DFT results

compound  method  remark  ion-clamped dielectric constant  static permittivity εs
amorphous Si0.53Zn0.38B0.09O1.575  r2SCAN+rVV10  a learned potential made the glass  2.56  6.18
amorphous SiAlOxNy (Si:Al = 87:13, O:N = 94:6)  r2SCAN+rVV10  a learned potential made the glass  2.34  4.51